1. Hf3TiIn (No. 63), (110)-oriented surface, 8.1 Å thick: HSE06 density of states within about 0.2 eV of the Fermi energy 0.895 states/eV per atom
2. LaScCu4 (No. 191), (10-10)-oriented surface, 7.3 Å thick: r2SCAN+rVV10 density of states within about 0.2 eV of the Fermi energy 0.733 states/eV per atom